Simulation summary

Within r2SCAN on HSE06 geometries, a N vacancy defect in GaN (charge +2, spin 1/2, about C3v symmetry, nucleus: N with 4 Ga at 1.88 to 2.00 Å, 3.3 Å from the atom with the most spin, mean of 3 alike) (remark: this charge is never the stable one; in a test radical the isotropic part was over 25% off the all-electron value) is found to have an isotropic hyperfine parameter A_iso of ¹⁴N of 3.72 MHz and a dipolar hyperfine coupling T of ¹⁴N (A∥ = A_iso + 2T) of 1.23 MHz.
A N vacancy defect in AlN (charge -2, spin 1/2, about Cs symmetry, nucleus: N with 4 Al at 1.87 to 2.02 Å, 2.02 Å from the atom with the most spin, mean of 2 alike) was studied in HSE06, where its isotropic hyperfine parameter A_iso of ¹⁴N equals 13.4 MHz, its dipolar hyperfine coupling T of ¹⁴N (A∥ = A_iso + 2T) equals 1.13 MHz, its local spin population from Voronoi analysis equals 0.026 electrons, its s-projected spin magnetization within the atom's PAW sphere equals 0.004 electrons and its site-projected net spin of p character (PAW sphere) equals 0.013 electrons.
A P dopant on a Si site in sinoite (Si2N2O) (charge -2, spin 1/2, about C1 symmetry, nucleus: N with 2 Si at 1.63 Å, 2.68 Å from the atom with the most spin) was studied in r2SCAN on HSE06 geometries (remark: this charge is never the stable one; in a test radical the isotropic part was over 25% off the all-electron value), where its isotropic hyperfine parameter A_iso of ¹⁴N equals 29.0 MHz and its dipolar hyperfine coupling T of ¹⁴N (A∥ = A_iso + 2T) equals 4.09 MHz.
A defect pair of Si on the N site and H in an interstitial position in β-Si3N4 (charge -1, spin 1/2, on the N site with 3 Si at a mean 1.74 Å, about C1 symmetry, nucleus: N with 3 Si at 1.71 to 1.77 Å, 3.26 Å from the atom with the most spin) was studied in HSE06 (remark: this charge is never the stable one), where its isotropic hyperfine parameter A_iso of ¹⁴N equals 14.3 MHz, its dipolar hyperfine coupling T of ¹⁴N (A∥ = A_iso + 2T) equals 1.19 MHz, its quadrupolar coupling constant CQ for nitrogen-14 equals -2.12 MHz, its electric field gradient asymmetry parameter equals 0.30, its local spin population from Voronoi analysis equals 0.032 electrons and its s-projected spin magnetization within the atom's PAW sphere equals 0.005 electrons.
Within HSE06, N on C's site next to interstitial H in 4H-SiC (P63mc) (4H polytype, charge +1, spin 1/2, on the quasi-cubic site of C, about Cs symmetry, nucleus: N with 4 Si at 1.89 to 1.92 Å, part of the defect, 2.3 Å from the atom with the most spin) (remark: this charge is never the stable one) is found to have an isotropic hyperfine parameter A_iso of ¹⁴N of 7.45 MHz, a dipolar hyperfine coupling T of ¹⁴N (A∥ = A_iso + 2T) of 1.26 MHz, a quadrupolar coupling constant CQ for nitrogen-14 of -0.11 MHz, an electric field gradient asymmetry parameter of 0.66, a local spin population from Voronoi analysis of 0.022 electrons and a s-projected spin magnetization within the atom's PAW sphere of 0.003 electrons.
Within PBEsol on HSE06 geometries, a defect pair of a substitutional Al impurity and a substitutional N impurity in Si (charge -1, spin 1/2, about Cs symmetry, nucleus: N with 2 Si at 1.79 Å and 1 Al at 1.95 Å, part of the defect, 3.03 Å from the atom with the most spin) is found to have an isotropic hyperfine parameter A_iso of ¹⁴N of 37.8 MHz, a dipolar hyperfine coupling T of ¹⁴N (A∥ = A_iso + 2T) of 1.93 MHz, a quadrupolar coupling constant CQ for nitrogen-14 of -1.68 MHz and a local spin population from Voronoi analysis of 0.070 electrons.
A boron–nitrogen divacancy in cubic BN (charge -1, spin 1/2, about Cs symmetry, nucleus: N with 3 B at 1.51 to 1.52 Å, with the most spin) was studied in HSE06, where its isotropic hyperfine parameter A_iso of ¹⁴N equals 56.9 MHz, its dipolar hyperfine coupling T of ¹⁴N (A∥ = A_iso + 2T) equals 33.7 MHz, its quadrupolar coupling constant CQ for nitrogen-14 equals 2.42 MHz, its electric field gradient asymmetry parameter equals 0.02, its local spin population from Voronoi analysis equals 0.631 electrons and its s-projected spin magnetization within the atom's PAW sphere equals 0.028 electrons.
F on O's site next to N on O's site in InGaZnO4 (P2/m) (Ga and Zn ordered in rows, charge +1, spin 1/2, on the O site with 2 Ga and 2 Zn at a mean 2.03 Å and the O site with 3 In and 1 Zn at a mean 2.12 Å, about Cs symmetry, nucleus: N with 2 Ga at 1.92 Å and 1 Zn at 1.95 Å, part of the defect and with the most spin) was studied in DD-PBE0 on HSE06 geometries, where its isotropic hyperfine parameter A_iso of ¹⁴N equals 31.3 MHz, its dipolar hyperfine coupling T of ¹⁴N (A∥ = A_iso + 2T) equals 39.7 MHz, its quadrupolar coupling constant CQ for nitrogen-14 equals 4.53 MHz and its local spin population from Voronoi analysis equals 0.858 electrons.
A defect pair of an Al dopant on a Hf site and a N dopant on an O site in monoclinic HfO2 (charge -1, spin 1/2, on the O site with 3 Hf at a mean 2.08 Å, about C1 symmetry, nucleus: N with 1 Al at 1.99 Å and 2 Hf at 2.17 to 2.20 Å, part of the defect and with the most spin) was studied in DD-PBE0 on HSE06 geometries (remark: this charge is never the stable one), where its isotropic hyperfine parameter A_iso of ¹⁴N equals 19.6 MHz, its dipolar hyperfine coupling T of ¹⁴N (A∥ = A_iso + 2T) equals 37.5 MHz, its quadrupolar coupling constant CQ for nitrogen-14 equals 6.15 MHz and its local spin population from Voronoi analysis equals 0.874 electrons.
Interstitial N in C (Fd-3m) (charge 0, spin 1/2, about C2v symmetry, nucleus: N with 3 C at 1.27 to 1.38 Å, part of the defect, 1.27 Å from the atom with the most spin) was studied in r2SCAN on HSE06 geometries (remark: in a test radical the isotropic part was over 25% off the all-electron value), where its isotropic hyperfine parameter A_iso of ¹⁴N equals -8.08 MHz and its dipolar hyperfine coupling T of ¹⁴N (A∥ = A_iso + 2T) equals 0.61 MHz.